Calculations on Mn$_2$YBiO$_6$ (space group R3) with r²SCAN yield a net moment of 0.8 μB per atom.
Calculations on LaCu$_2$InO$_4$ (space group P-3m1) (-3% biaxial strain in the (0001) plane) with HSE06 yield a strain normal to the (0001) plane of 2.118 %.
With HSE06, we obtain for MgTi$_2$Ir$_3$ (space group P4/mmm) an energy of formation of -0.9 eV per atom.
With PBEsol, we obtain for Mn$_2$InGa (space group P4/mmm) an energy of formation of 0.1 eV per atom.
Calculations on MgRuO$_4$ (space group Pnc2) (+0.8% biaxial strain in the (001) plane) with SCAN yield a density of states within about 0.4 eV of the Fermi level of 0.621 states/eV per atom.
With PBEsol, we obtain for Co$_2$SbAsS$_2$ (space group P2$_1$) (remark: without LO-TO splitting) a top optical phonon of 387 cm⁻¹.
With r²SCAN, we obtain for Ni$_6$GeAs (space group P4/mmm) a resistivity from phonons at 300 K (in the basal plane) of 28.70 μΩ cm, a resistivity from phonons at 300 K (along c) of 41.42 μΩ cm, an electron-phonon coupling constant λ of 0.235 and an electrons' mean free path at 300 K of 5.710 nm.
Calculations on Ag$_2$AuTlTiS$_4$ (space group P-42m) with HSE12 yield a calculated smallest direct gap of 3.125 eV.
Calculations on SnPb$_3$Se$_2$Te$_2$ (space group Fmm2) with HSE06 yield a calculated band gap of 0.4 eV.
With HISS, we obtain for LuInSe2 (space group R3m) (+0.5% biaxial strain in the (0001) plane) (remark: without LO-TO splitting) a top optical phonon of 170 cm⁻¹.
Calculations on Mg$_3$ZnSeTe$_3$ (space group Cm) (-0.75% biaxial strain in the (100) plane) with r²SCAN yield a lowest optical phonon at the zone centre (negative if imaginary) of 42.16 cm⁻¹.
With r²SCAN, we obtain for CaTaIr (space group P4/nmm) (on the lattice of CaHfIr) a density of states within about 0.2 eV of the Fermi level of 0.614 states/eV per atom, a Drude plasma energy (mean over directions) of 3.862 eV, a Drude plasma energy (in the basal plane) of 4.539 eV, a Drude plasma energy (along c) of 1.884 eV, a resistivity times mean free path, ρλ (mean over directions) of 16.63 10⁻¹⁶ Ω m² and a resistivity times mean free path, ρλ (in the basal plane) of 12.01 10⁻¹⁶ Ω m².
With MACE-MPA-0 (machine-learned potential), we obtain for AgGaCl4 (space group I-4) an elastic constant C44 of 3.46 GPa, a Poisson's ratio (Hill average) of 0.342, a longitudinal speed of sound in a polycrystal of 1.730 km/s, a transverse speed of sound in a polycrystal of 0.848 km/s and an elastic Debye temperature of 88.25 K.
Calculations on pyroxene-type BiGaO$_3$ with HSE06+BSE yield a refractive index at 589 nm with excitons of 2.336.
Calculations on In$_2$Ga$_2$Se$_3$Te (space group Cm) (+2% biaxial strain in the (100) plane) with HSE06+D3(BJ) yield a volume of 28 Å³ per atom.
Calculations on NaLiTa$_2$S$_4$ (space group P-3m1) with r²SCAN yield a hole mass (harmonic mean over directions) of 0.574 m_e.
With TM, we obtain for AuZn$_5$ (space group P-62m) (at 5 GPa) a volume of 14 Å³ per atom.
With PBEsol+DMFT, we obtain for Mn2AlB2 MAB phase (space group Cmmm) a largest lasting moment of a d shell in the paramagnet of 0.443 μB, a largest instantaneous moment of a d shell of 1.859 μB and a mass enhancement of the quasiparticles of 1.599.
With r²SCAN, we obtain for SrCd$_2$C$_3$N$_6$ (space group C2/m) a density of 4.153 g/cm³, a mean distance to the nearest neighbour of 1.537 Å, a lattice constant a of 6.365 Å, a lattice constant b of 11.02 Å, a lattice constant c of 5.385 Å and a β of the conventional cell of 113.7 °.
Calculations on AgSn (space group Cmcm) with OFR2 yield a density of states within about 0.2 eV of the Fermi level of 0.381 states/eV per atom and a mean Fermi velocity of 9.858 10⁵ m/s.
Calculations on RhCu$_3$Al$_4$ (space group P4/mmm) with HSE06 yield an energy of formation of -0.5 eV per atom.
Calculations on TaRu$_2$In (space group Fm-3m) with BEEF-vdW yield an energy of formation of -0.3 eV per atom.
With SevenNet-0 (machine-learned potential), we obtain for Fe3Ir (space group Pm-3n) an energy of formation of -0.1 eV per atom.
Calculations on CuInZrSe$_3$ (space group P2$_1$/m) with HSE06 yield a calculated band gap of 0.8 eV.